First-principles data

We ran LAK with a full core hole on r2SCAN geometries on an O atom (neighbours Ga at 1.84 Å (which has 4 O), Ga at 1.90 Å (4 O), In at 2.11 Å (4 O); 2.3 Å from the defect) at an O vacancy (charge +2; the missing O was bonded to 1 In and 2 Ga; nearest metals In at 2.5 Å, Ga at 2.6 Å, Ga at 2.8 Å, Zn at 3.3 Å and Zn at 3.3 Å) in low-density non-crystalline InGaZnO4 (mass density 4.75 g/cm³) (remark: such values missed their lab check; a learned potential made the glass) and found that its O K-edge NEXAFS onset shift referenced to the same atom without the defect is -0.29 eV and its centre-of-gravity shift of the O K-edge absorption spectrum with respect to the same atom in the defect-free cell is -0.18 eV.
When an O atom (neighbours In at 2.10 Å (which has 5 O), In at 2.10 Å (5 O), In at 2.10 Å (5 O); 3.16 Å from the defect) at an O vacancy (charge +2; the missing O was bonded to 3 In; nearest metals In at 2.1 Å, In at 2.1 Å, In at 2.3 Å, In at 3.5 Å and In at 3.6 Å) in In2O3 (amorphous) is calculated with r2SCAN with a full core hole (remark: such values missed their lab check; a learned potential made the glass; includes a lasting rearrangement of the glass), the O K-edge NEXAFS onset shift referenced to the same atom without the defect is 0.02 eV and the centre-of-gravity shift of the O K-edge absorption spectrum with respect to the same atom in the defect-free cell is 0.01 eV.
We ran r2SCAN with half a core hole on an O atom (of a hydroxyl; neighbours Ga at 1.96 Å (which has 5 O), In at 2.09 Å (6 O); H at 1.008 Å; 1.01 Å from the defect) at interstitial H (charge +1; as a hydroxyl; nearest metals Ga at 2.5 Å, Ga at 2.7 Å, In at 2.7 Å, In at 2.7 Å and Ga at 2.8 Å) in amorphous In-Ga oxide (In:Ga = 1:1) (remark: such values missed their lab check; a learned potential made the glass) and found that its O K-edge NEXAFS onset shift referenced to the same atom without the defect is 1.96 eV and its centre-of-gravity shift of the O K-edge absorption spectrum with respect to the same atom in the defect-free cell is 1.90 eV.
We ran r2SCAN with a full core hole on an O atom (of a hydroxyl; neighbours Ga at 1.95 Å (which has 5 O), Ga at 1.96 Å (5 O); H at 0.975 Å; 0.98 Å from the defect) at interstitial H (charge +1; as a hydroxyl; nearest metals Ga at 2.3 Å, Ga at 2.4 Å, Ga at 2.5 Å, Ga at 2.7 Å and Ga at 3.1 Å) in amorphous Ga2O3 (remark: such values missed their lab check; a learned potential made the glass) and found that its O K-edge NEXAFS onset shift referenced to the same atom without the defect is 1.55 eV and its centre-of-gravity shift of the O K-edge absorption spectrum with respect to the same atom in the defect-free cell is 1.23 eV.
We ran LAK with a full core hole on r2SCAN geometries on an O atom (neighbours Ga at 1.82 Å (which has 4 O), Ga at 1.89 Å (5 O), In at 2.09 Å (5 O); 2.66 Å from the defect) at an O vacancy (charge 0; the missing O was bonded to 1 In, 2 Ga and 1 Zn; nearest metals Ga at 1.6 Å, In at 1.7 Å, Ga at 2.5 Å, Zn at 2.6 Å and In at 3.8 Å) in amorphous In-Ga-Zn oxide (In:Ga:Zn = 1:2:1) (remark: such values missed their lab check; a learned potential made the glass) and found that its O K-edge NEXAFS onset shift referenced to the same atom without the defect is -0.11 eV and its centre-of-gravity shift of the O K-edge absorption spectrum with respect to the same atom in the defect-free cell is -0.13 eV.
We ran r2SCAN with half a core hole on an O atom (neighbours Zn at 1.89 Å (which has 3 O), In at 2.18 Å (5 O), In at 2.27 Å (5 O), In at 2.27 Å (5 O); 2.61 Å from the defect) at an O vacancy (charge +2; the missing O was bonded to 2 In and 2 Zn; nearest metals Zn at 2.3 Å, In at 2.6 Å, Zn at 2.8 Å, In at 2.8 Å and Ga at 3.1 Å) in amorphous multicomponent oxide with In, Ga and Zn cations in a mole ratio of 5:1:3 (remark: such values missed their lab check; a learned potential made the glass; includes a lasting rearrangement of the glass) and found that its O K-edge NEXAFS onset shift referenced to the same atom without the defect is 0.01 eV and its centre-of-gravity shift of the O K-edge absorption spectrum with respect to the same atom in the defect-free cell is -0.16 eV.
We ran r2SCAN with half a core hole on an O atom (neighbours Zn at 1.94 Å (which has 5 O), In at 2.04 Å (6 O), In at 2.18 Å (4 O); 3.98 Å from the defect) at an O vacancy (charge 0; the missing O was bonded to 2 In, 1 Ga and 1 Zn; nearest metals Ga at 1.6 Å, In at 1.8 Å, Zn at 2.3 Å, In at 2.7 Å and In at 3.5 Å) in amorphous multicomponent oxide with In, Ga and Zn cations in a mole ratio of 5:1:6 (remark: such values missed their lab check; a learned potential made the glass) and found that its O K-edge NEXAFS onset shift referenced to the same atom without the defect is -0.18 eV and its centre-of-gravity shift of the O K-edge absorption spectrum with respect to the same atom in the defect-free cell is 0.01 eV.
We ran r2SCAN with half a core hole on an O atom (of a hydroxyl; neighbours In at 2.24 Å (which has 6 O), In at 2.28 Å (6 O), In at 2.36 Å (6 O); H at 0.974 Å; 0.97 Å from the defect) at interstitial H (charge +1; as a hydroxyl; nearest metals In at 2.5 Å, In at 2.6 Å, In at 2.7 Å, In at 2.9 Å and In at 3.1 Å) in amorphous multicomponent oxide with In, Ga and Zn cations in a mole ratio of 10:1:1 (remark: such values missed their lab check; a learned potential made the glass; includes a lasting rearrangement of the glass) and found that its O K-edge NEXAFS onset shift referenced to the same atom without the defect is 2.29 eV and its centre-of-gravity shift of the O K-edge absorption spectrum with respect to the same atom in the defect-free cell is 1.60 eV.
We ran r2SCAN with a full core hole on an O atom (of a hydroxyl; neighbours Ga at 1.82 Å (which has 4 O), In at 2.13 Å (6 O); H at 1.010 Å; 1.01 Å from the defect) at interstitial H (charge +1; as a hydroxyl; nearest metals Ga at 2.3 Å, Ga at 2.3 Å, Zn at 2.4 Å, Zn at 2.5 Å and In at 2.6 Å) in amorphous In-Ga-Zn oxide (In:Ga:Zn = 2:2:1) (remark: such values missed their lab check; a learned potential made the glass; includes a lasting rearrangement of the glass) and found that its O K-edge NEXAFS onset shift referenced to the same atom without the defect is 1.01 eV and its centre-of-gravity shift of the O K-edge absorption spectrum with respect to the same atom in the defect-free cell is 1.10 eV.
When an O atom (neighbours Zn at 2.02 Å (which has 4 O), Zn at 2.04 Å (4 O), Zn at 2.05 Å (4 O), In at 2.20 Å (5 O); 2.07 Å from the defect) at an O vacancy (charge +2; the missing O was bonded to 1 In and 3 Zn; nearest metals Zn at 1.9 Å, In at 2.6 Å, Zn at 2.7 Å, Zn at 2.7 Å and Zn at 3.1 Å) in amorphous In-Zn-O with In:Zn = 1:3 is calculated with LAK with a full core hole on r2SCAN geometries (remark: such values missed their lab check; a learned potential made the glass), the O K-edge NEXAFS onset shift referenced to the same atom without the defect is 0.44 eV and the centre-of-gravity shift of the O K-edge absorption spectrum with respect to the same atom in the defect-free cell is -0.38 eV.
We ran LAK with a full core hole on r2SCAN geometries on an O atom (neighbours Zn at 1.91 Å (which has 3 O), Zn at 1.96 Å (4 O), Zn at 1.98 Å (4 O), Zn at 2.02 Å (4 O); 2.9 Å from the defect) at an O vacancy (charge +2; the missing O was bonded to 1 In, 1 Ga and 1 Zn; nearest metals In at 2.2 Å, Zn at 2.3 Å, Ga at 2.8 Å, Zn at 3.1 Å and Zn at 3.4 Å) in amorphous multicomponent oxide with In, Ga and Zn cations in a mole ratio of 1:1:4 (remark: such values missed their lab check; a learned potential made the glass) and found that its O K-edge NEXAFS onset shift referenced to the same atom without the defect is -0.09 eV and its centre-of-gravity shift of the O K-edge absorption spectrum with respect to the same atom in the defect-free cell is -0.13 eV.
When an O atom (of a hydroxyl; neighbours Zn at 1.97 Å (which has 4 O), In at 2.15 Å (5 O), Zn at 2.24 Å (4 O); H at 1.005 Å; 1.0 Å from the defect) at interstitial H (charge +1; as a hydroxyl; nearest metals Zn at 2.4 Å, In at 2.5 Å, Zn at 2.6 Å, In at 2.7 Å and Ga at 3.0 Å) in amorphous multicomponent oxide with In, Ga and Zn cations in a mole ratio of 4:2:3 is calculated with r2SCAN with a full core hole (remark: such values missed their lab check; a learned potential made the glass), the O K-edge NEXAFS onset shift referenced to the same atom without the defect is 2.33 eV and the centre-of-gravity shift of the O K-edge absorption spectrum with respect to the same atom in the defect-free cell is 0.94 eV.
When an O atom (of a hydroxyl; neighbours In at 2.11 Å (which has 5 O), In at 2.14 Å (6 O); H at 0.988 Å; 0.99 Å from the defect) at interstitial H (charge +1; as a hydroxyl; nearest metals In at 2.4 Å, In at 2.6 Å, In at 2.8 Å, In at 2.9 Å and In at 3.4 Å) in amorphous multicomponent oxide with In, Ga and Zn cations in a mole ratio of 3:1:2 is calculated with r2SCAN with a full core hole (remark: such values missed their lab check; a learned potential made the glass), the O K-edge NEXAFS onset shift referenced to the same atom without the defect is 1.67 eV and the centre-of-gravity shift of the O K-edge absorption spectrum with respect to the same atom in the defect-free cell is 1.13 eV.
We ran LAK with a full core hole on r2SCAN geometries on an O atom (of a hydroxyl; neighbours In at 2.12 Å (which has 5 O), In at 2.31 Å (6 O); H at 0.979 Å; 0.98 Å from the defect) at interstitial H (charge +1; as a hydroxyl; nearest metals In at 2.5 Å, Ga at 2.6 Å, In at 2.7 Å, In at 2.7 Å and In at 2.8 Å) in amorphous multicomponent oxide with In, Ga and Zn cations in a mole ratio of 3:1:1 (remark: such values missed their lab check; a learned potential made the glass) and found that its O K-edge NEXAFS onset shift referenced to the same atom without the defect is 2.27 eV and its centre-of-gravity shift of the O K-edge absorption spectrum with respect to the same atom in the defect-free cell is 1.13 eV.
When an O atom (of a hydroxyl; neighbours Ga at 1.88 Å (which has 4 O), Zn at 1.97 Å (4 O), Zn at 2.39 Å (5 O); H at 0.981 Å; 0.98 Å from the defect) at interstitial H (charge +1; as a hydroxyl; nearest metals Ga at 2.3 Å, Zn at 2.4 Å, Zn at 2.7 Å, Zn at 2.7 Å and Ga at 3.2 Å) in amorphous multicomponent oxide with In, Ga and Zn cations in a mole ratio of 1:3:2 is calculated with LAK with a full core hole on r2SCAN geometries (remark: such values missed their lab check; a learned potential made the glass), the O K-edge NEXAFS onset shift referenced to the same atom without the defect is 2.28 eV and the centre-of-gravity shift of the O K-edge absorption spectrum with respect to the same atom in the defect-free cell is 0.82 eV.
We ran r2SCAN with a full core hole on an O atom (neighbours In at 2.07 Å (which has 4 O), In at 2.15 Å (6 O), In at 2.20 Å (6 O); 2.83 Å from the defect) at an O vacancy (charge 0; the missing O was bonded to 2 In and 1 Ga; nearest metals Ga at 1.6 Å, In at 2.0 Å, In at 2.2 Å, Ga at 3.0 Å and In at 3.5 Å) in amorphous In-Ga-O with In:Ga = 3:1 (remark: such values missed their lab check; a learned potential made the glass) and found that its O K-edge NEXAFS onset shift referenced to the same atom without the defect is -0.55 eV and its centre-of-gravity shift of the O K-edge absorption spectrum with respect to the same atom in the defect-free cell is -0.16 eV.
When an O atom (neighbours Zn at 1.94 Å (which has 4 O), In at 2.13 Å (5 O), In at 2.27 Å (4 O), In at 2.38 Å (5 O); 3.78 Å from the defect) at an O vacancy (charge 0; the missing O was bonded to 2 In and 1 Ga; nearest metals In at 2.0 Å, In at 2.4 Å, Ga at 2.6 Å, Zn at 3.1 Å and In at 3.8 Å) in amorphous multicomponent oxide with In, Ga and Zn cations in a mole ratio of 1:1:2 is calculated with r2SCAN with half a core hole (remark: such values missed their lab check; a learned potential made the glass), the O K-edge NEXAFS onset shift referenced to the same atom without the defect is -0.03 eV and the centre-of-gravity shift of the O K-edge absorption spectrum with respect to the same atom in the defect-free cell is -0.07 eV.
We ran LAK with a full core hole on r2SCAN geometries on an O atom (neighbours Ga at 1.86 Å (which has 4 O), Zn at 1.92 Å (3 O), Zn at 2.13 Å (4 O), In at 2.29 Å (6 O); 2.5 Å from the defect) at an O vacancy (charge +2; the missing O was bonded to 1 Ga and 3 Zn; nearest metals Zn at 2.2 Å, Ga at 2.5 Å, Zn at 2.6 Å, Zn at 2.7 Å and Zn at 3.4 Å) in amorphous multicomponent oxide with In, Ga and Zn cations in a mole ratio of 1:3:6 (remark: such values missed their lab check; a learned potential made the glass) and found that its O K-edge NEXAFS onset shift referenced to the same atom without the defect is 0.11 eV and its centre-of-gravity shift of the O K-edge absorption spectrum with respect to the same atom in the defect-free cell is 0.17 eV.